[r2SCAN+rVV10] Si(100)-(2×1), with one H on each dimer atom, etch step (*Si)2(*SiH)SiH + H2O(g) → (*Si)2SiH(OH) + *SiH2 (H2O breaking the Si-Si dimer bond), 1.18 nm² cell (remark: this method missed its lab check on barriers): activation barrier relative to the adsorbed state = 1.36 eV, transition-state energy relative to the separated reactants = 1.11 eV, activation barrier in the reverse direction = 1.90 eV, overall barrier (largest rise from any state to a later one) = 1.36 eV
[HSE06-D3(BJ)//r2SCAN+rVV10] amorphous SiO2 with 4.1 OH groups per square nanometer, reaction O-H* + SiMe3(NC4H8) → O-SiMe2(NC4H8)* + CH4 (first ligand exchange), 1.45 nm² surface cell (remark: r2SCAN+rVV10 missed its lab check on barriers; a barrierless path may exist; one patch of a glass that a learned potential made; the reference surface relaxed to a lower form): activation barrier relative to the adsorbed state = 1.64 eV, transition-state energy relative to the separated reactants = 0.42 eV, E_a,rev (from adsorbed products) = 2.35 eV
[HSE06-D3(BJ)//r2SCAN+rVV10] Si0.5Ge0.5(001) 2×1, H-covered, strained to Si, −2.0%, reaction H* + H* → H2(g) (recombinative desorption) at the two atoms of one dimer (Ge-H and Ge-H), 2.36 nm² surface cell (remark: r2SCAN+rVV10 missed its lab check on barriers; a higher saddle may lie on the way; one random arrangement of the alloy; other bonds change too; the surface rearranged as it relaxed): forward activation energy = 2.26 eV, E_a,rev (from adsorbed products) = 0.91 eV
[r2SCAN+rVV10] β-phase Si3N4(0001) at coverages of 6.0 NH2 nm⁻² and 6.0 NH nm⁻², reaction N-H* + SiH2(NHtBu)2 → N-SiH(NHtBu)2* + H2 (first ligand exchange), 1.50 nm² supercell (remark: this method missed its lab check on barriers; a higher saddle may lie on the way): energy barrier relative to the adsorbed reactants = 1.35 eV, transition-state energy relative to the separated reactants = 0.72 eV, activation barrier for the reverse reaction, starting from the adsorbed products = 1.91 eV, overall energy barrier including desorption (largest rise from any state to a subsequent one) = 1.35 eV